Formula & Case & Theory & Remark & Result \\
\hline
Si(111)-CH₃ with 100 % atop coverage of the top Si atoms & one impact of a neutral 25 eV Ar atom, impact along the surface normal, b = 1.03 Å relative to H 2.3 Å above the top and b = 1.30 Å relative to H 2.3 Å above the top, slab at 0 K, depths from the host's highest atom, sign negative above it & r²SCAN molecular dynamics & one trajectory, not a mean & E_kin,slab(t = 416.4 fs) 5.03 eV \\
unsupported monolayer graphene & one impact of a neutral 5 eV F atom, incident along the normal, aimed at a point 0.1 Å from the highest C atom, on a line that passes 0.10 Å from C at the top and 1.36 Å from C at the top, slab at 0 K, depths below the host's highest atom, negative above it & r²SCAN molecular dynamics & the total energy wasn't well conserved; one trajectory, not a mean & E_kin,slab(t = 1.1 fs) 0.00 eV; E_kin,slab(t = 8.9 fs) 0.01 eV; E_kin,slab(t = 16.7 fs) 0.11 eV; E_kin,slab(t = 24.7 fs) 1.36 eV; E_kin,slab(t = 32.6 fs) 3.91 eV; E_kin,slab(t = 53 fs) 2.57 eV \\
rearranged form of bare β-Si3N4(0001) & one impact of a neutral 25 eV Cl atom, incident along the normal, on a line that passes 1.78 Å from N 0.8 Å below the top and 0.46 Å from Si 1.9 Å below the top, slab at 0 K, depths below the host's highest atom, negative above it & r²SCAN molecular dynamics & one trajectory, not a mean & E_kin,slab(t = 0.8 fs) 0.00 eV; E_kin,slab(t = 6.1 fs) 0.01 eV; E_kin,slab(t = 11.4 fs) 0.05 eV; E_kin,slab(t = 16.8 fs) 0.21 eV; E_kin,slab(t = 22.8 fs) 1.66 eV; E_kin,slab(t = 25 fs) 4.74 eV \\
chlorinated monoclinic-phase HfO₂(-111), 2.3 nm⁻² terminal Cl plus 6.9 nm⁻² bridging Cl & one impact of a neutral 50 eV Ar atom, projectile launched perpendicular to the surface, aimed to miss chlorine at height 1.1 Å by 0.48 Å and hafnium at depth 0.6 Å by 1.72 Å, 0 K substrate, negative depths lie above the highest host atom & r²SCAN molecular dynamics & one trajectory, not a mean & E_kin,slab(t = 366.5 fs) 12.93 eV \\